PbSi (P6_3mc) by revTPSS => density of states within about 0.4 eV of the Fermi energy 0.135 states/eV per atom
Ni3IrSi4 (Pm), As substituting for Si (site 4 of 4), 1 in 16 by DFT (r2SCAN) => density of states within about 0.4 eV of the Fermi energy 0.278 states/eV per atom
Co5Ni3Ge5Si3 (Pm) by DFT (PBEsol) => density of states within about 0.4 eV of the Fermi energy 0.472 states/eV per atom
Ti4Nb3Al9 (P4/mmm), neutral Nb-on-Al antisite (next to 8 Al and 4 Ti), 32-atom cell by DFT (r2SCAN) => density of states within about 0.4 eV of the Fermi energy 0.566 states/eV per atom
TaW3Si8 (Fmmm) by DFT (r2SCAN) => density of states within about 0.4 eV of the Fermi energy 0.210 states/eV per atom
ThCr2Si2-type As2BaRu2 (I4/mmm), neutral barium self-interstitial (Ba(i)), 25 atoms per supercell by DFT (LDA) => density of states within about 0.4 eV of the Fermi energy 0.387 states/eV per atom
BiP6 (P-1) by PBE+D3(BJ) => density of states within about 0.4 eV of the Fermi energy 0.400 states/eV per atom
PtSeTe (P3m1), neutral F interstitial, 27-atom cell by PBE+D3(BJ) => density of states within about 0.4 eV of the Fermi energy 0.290 states/eV per atom
SnGe2Sb2Te6 (Cm) by r2SCAN+rVV10 => density of states within about 0.4 eV of the Fermi energy 0.175 states/eV per atom
hcp Ag, substitutional germanium dopant (Ge(Ag)), 1/36 substitution by DFT (LDA) => density of states within about 0.4 eV of the Fermi energy 0.277 states/eV per atom
Ga13Ge2 (R-3m) by DFT (r2SCAN) (remark: doubtful) => density of states within about 0.4 eV of the Fermi energy 0.251 states/eV per atom
HfN6Ti5 (P2/m), tungsten replacing titanium (W(Ti)) (site 3 of 3), with 10% tungsten by LAK => density of states within about 0.4 eV of the Fermi energy 0.395 states/eV per atom